With MACE-MPA-0 (machine-learned potential), we obtain for SrMgBr$_{2}$ [#166] a formation energy of -1.38 eV per atom.
With TPSS, we obtain for ordered Hg$_{0.2}$Zn$_{0.8}$S$_{0.6}$Te$_{0.4}$ [#44] (remark: doubtful: it includes the strain energy of another functional's geometry) a formation energy of -0.47 eV per atom.
Calculations on BiCrO$_{3}$ [#167] with HSE06 hybrid DFT (remark: not the ground state) yield a formation energy of -1.65 eV per atom.
With HSE06 hybrid DFT, we obtain for CsRb$_{2}$MnO$_{4}$ [#82] a formation energy of -1.49 eV per atom.
Calculations on Zr$_{2}$Mo$_{3}$Al [#166] with DFT (PBEsol) yield a formation energy of -0.25 eV per atom.
Calculations on LiMgP [R-3m] with SCAN+rVV10 yield a formation energy of -0.90 eV per atom.
Calculations on Ge3SeTe2 [Immm] with PET-OMat-S (machine-learned potential) yield a formation energy of -0.11 eV per atom.
Calculations on YSeF [#186] with RPA@r²SCAN yield a formation energy of -3.04 eV per atom.